Computed values

Compound, Symmetry, Case, Method, Vacuum work function [eV]
AuTlP₂, R3m, "(112̄0) slab, thickness t = 6.1 Å", r2SCAN, 4.8